DFT results

[RPBE//r²SCAN+rVV10] pristine Cu(111), reaction Ir(MeCp)(chd) → C12H14Ir* + H* (by C-H scission; Ir(MeCp)(chd) = (1,3-cyclohexadiene)(methylcyclopentadienyl)iridium), 0.88 nm² surface unit cell (remark: not checked against measurements): E(adsorbed products) − E(separated reactants), with the surface annealed = 1.65 eV